Simulation summary

Q: What does r²SCAN give for Nb on Ga's site in Ga3AlP4 in P-43m (an ordered alloy) (remark: this charge state isn't settled)?
A: The r$_{min}$(Nb–P), charge state q = -1 is 2.46 Å and the displacement of Nb from the lattice site in charge state -1 is 0.13 Å.